Crystal	Symmetry	Functional	Lattice constant a [Å]	Lattice constant c [Å]	Density [g/cm³]	Mean distance to the nearest neighbour [Å]	Shortest distance from As to its first shell of neighbours [Å]	Longest distance from As to its first shell of neighbours [Å]
GaInNAs	#160	DFT-PBE	3.713	19.84	5.751	2.274	2.535	2.571